With HSE06//r2SCAN+rVV10, we obtain for hydroxylated monoclinic HfO₂(001), with 7.6 bridging OH per nm², after replacing 1.9 OH per nm² by Br (in-plane supercell area: 1.05 nm2) a shift of the vacuum level from the unmodified surface (against the potential deep in the slab) of 0.42 eV.